First-principles data

We ran DFT (r2SCAN) on C on Si's site next to interstitial O in α-quartz SiO2 in P3221 (charge 0, C1 symmetry, local vibrational mode: the highest of 5, in a phonon gap) (remark: its lab check passed, but had no case like this) and found that its isotope shift of the harmonic wavenumber (¹³C in place of ¹²C at the defect's C) is -20.2 cm-1 and its isotope shift of the harmonic wavenumber (¹⁸O in place of ¹⁶O at the defect's O) is -3.4 cm-1.

When the complex formed by zirconium substituting for indium and the oxygen self-interstitial in bixbyite indium oxide in Ia3̄ (charge +1, C1 symmetry, local vibrational mode: the highest of 2, mainly a stretch of O-O) is calculated with DFT (r2SCAN) (remark: its lab check passed, but had no case like this), the isotope shift of the harmonic wavenumber (¹⁸O in place of ¹⁶O at the defect's O) is -24.6 cm-1 and the isotope shift of the harmonic wavenumber (¹⁸O in place of ¹⁶O at an O 1.47 Å from the defect's O) is -25.8 cm-1.

When Al on Ga's site next to interstitial O in InGaZnO4 in P2/m (Ga and Zn ordered in rows, charge 0, Cs symmetry, local vibrational mode: the highest of 2, mainly a stretch of O-O) is calculated with DFT (r2SCAN) (remark: its lab check passed, but had no case like this), the isotope shift of the harmonic wavenumber (¹⁸O in place of ¹⁶O at the defect's O) is -25.6 cm-1 and the isotope shift of the harmonic wavenumber (¹⁸O in place of ¹⁶O at an O 1.45 Å from the defect's O) is -29.4 cm-1.

We ran DFT (r2SCAN) on the complex formed by substitutional nitrogen and nitrogen at an interstitial site in silicon-I (charge 0, C2 symmetry, local vibrational mode: the 3rd highest of 4, shared by the defect's N and N) and found that its isotope shift of the harmonic wavenumber (¹⁵N in place of ¹⁴N at both of the defect's N) is -18.3 cm-1 and its isotope shift of the harmonic wavenumber (³⁰Si in place of ²⁸Si at a Si 1.77 Å from the defect's N) is -2.5 cm-1.